* dried a-SiO₂ slab with a free OH coverage of 1.4 nm⁻² and strained Si exposed at the surface, surface Si atom (bonded to 3 O, and to O of the adsorbate; 1.3 Å below the adsorbate-free surface's top heavy atom) beside reacted MoOCl4 (inserted into a surface Si-O bond), coverage 0.69 per nm²: PBEsol ΔSCF on r2SCAN+rVV10 geometries (remark: its lab check passed, but had no case like this; one small patch, and a learned potential made the glass; the surface is metastable, as it has a lower form; other products may be lower) core-level Si 2p3/2 binding energy (from the vacuum level of the adsorbate-free surface, calibrated to one measured line) 108.83 eV, core-level Si 2p3/2 binding-energy shift (relative to the substrate's own line) 0.26 eV
* Cl–Si(100)(2×1) with one Si–Cl bond per dimer atom, surface Si atom (bonded to Cl and 2 Si, and to F of the adsorbate; 1.7 Å below the adsorbate-free surface's top heavy atom; one of 2 alike) beside reacted F2 (split into 2 × F (on Si)), coverage 0.85 per nm²: PBEsol ΔSCF on r2SCAN+rVV10 geometries (remark: other products may be lower) core-level Si 2p3/2 binding energy (from the vacuum level of the adsorbate-free surface, calibrated to one measured line) 106.76 eV, core-level Si 2p3/2 binding-energy shift (relative to the substrate's own line) 1.75 eV